Computed values

| compound | space group | theory | E_f [eV/atom] |
|---|---|---|---|
| Cr2TiSe4 | C2/m | r2SCAN | -1.01 |
| Ba2Sc2O5 | Pbam | r2SCANh | -3.44 |